TiMoCN in P4mm; MACE-MPA-0 (machine-learned potential); shear modulus (Hill average) 137.9 GPa; Young's modulus (Hill average) 357.6 GPa; elastic constant C11 523.7 GPa; elastic constant C12 268.0 GPa; elastic constant C13 145.7 GPa; elastic constant C33 493.5 GPa
MgIr$_{2}$Al$_{3}$ in P4/mmm; MACE-MPA-0 (machine-learned potential); shear modulus (Hill average) 56.43 GPa; Young's modulus (Hill average) 146.7 GPa; elastic constant C11 256.5 GPa; elastic constant C12 85.49 GPa; elastic constant C13 84.01 GPa; elastic constant C33 134.4 GPa
MgCd$_{3}$O$_{4}$ in P-43m; PBEsol; shear modulus (Hill average) 22.22 GPa; Young's modulus (Hill average) 62.44 GPa; elastic constant C11 122.8 GPa; elastic constant C12 102.3 GPa; elastic constant C44 36.98 GPa
In$_{5}$Ga$_{2}$P$_{5}$As$_{2}$ in R3m; PET-MAD-S 1.6 (machine-learned potential); shear modulus (Hill average) 32.42 GPa; Young's modulus (Hill average) 83.27 GPa; elastic constant C11 112.2 GPa; elastic constant C12 42.82 GPa; elastic constant C13 34.92 GPa; elastic constant C33 129.1 GPa
CaPbC4N4S4 in C2; PBEsol; shear modulus (Hill average) 16.01 GPa; Young's modulus (Hill average) 40.85 GPa; Poisson's ratio (Hill average) 0.276; longitudinal speed of sound in a polycrystal 3.992 km/s; transverse speed of sound in a polycrystal 2.220 km/s
CdSiCl6 in R-3; PBEsol; shear modulus (Hill average) 17.49 GPa; Young's modulus (Hill average) 44.28 GPa; elastic constant C11 49.02 GPa; elastic constant C12 14.49 GPa; elastic constant C13 23.26 GPa
Lu$_{2}$Ge$_{2}$O$_{7}$ in C2/m; SevenNet-l3i5 (machine-learned potential); shear modulus (Hill average) 51.96 GPa; Young's modulus (Hill average) 138.0 GPa; Poisson's ratio (Hill average) 0.328; longitudinal speed of sound in a polycrystal 5.520 km/s; transverse speed of sound in a polycrystal 2.795 km/s; elastic Debye temperature 389.1 K
Zn4S3Te in P3m1; PBEsol; shear modulus (Hill average) 30.60 GPa; Young's modulus (Hill average) 79.85 GPa; elastic constant C11 111.6 GPa; elastic constant C12 49.68 GPa; elastic constant C13 39.72 GPa
Ba$_{2}$Ca$_{2}$GaSn in P-1; PET-OMAD-S (machine-learned potential); shear modulus (Hill average) 13.68 GPa; Young's modulus (Hill average) 33.81 GPa; highest zone-centre vibration of the computed cell 168.5 cm⁻¹; energy of mixing from BaCaGa and BaCaSn in the C2/m structure -3.009 meV/atom; Poisson's ratio (Hill average) 0.236; longitudinal speed of sound in a polycrystal 3.066 km/s
KAu$_{3}$S$_{2}$ in P-3m1; SevenNet-0 (machine-learned potential); shear modulus (Hill average) 2.06 GPa; Young's modulus (Hill average) 5.81 GPa; elastic constant C11 11.51 GPa; elastic constant C12 10.02 GPa; elastic constant C13 9.14 GPa; elastic constant C33 20.88 GPa
KAlSnO$_{4}$ in I-4; SevenNet-0+D3(BJ) (machine-learned potential); shear modulus (Hill average) 14.71 GPa; Young's modulus (Hill average) 38.93 GPa; elastic constant C11 75.09 GPa; elastic constant C12 27.40 GPa; elastic constant C13 29.78 GPa; elastic constant C33 34.28 GPa
Au$_{2}$Al$_{2}$SSe$_{3}$ in C2; PET-OMAD-S+D3(BJ) (machine-learned potential); shear modulus (Hill average) 19.93 GPa; Young's modulus (Hill average) 53.15 GPa; Poisson's ratio (Hill average) 0.334; longitudinal speed of sound in a polycrystal 3.368 km/s; transverse speed of sound in a polycrystal 1.682 km/s; elastic Debye temperature 203.2 K